## AlB2-type YB$_2$
MS2 results
lattice parameter a: 3.275 angstrom
unit-cell parameter c: 3.862 angstrom
expt.: a = 3.298, c = 3.843 Å (hexagonal)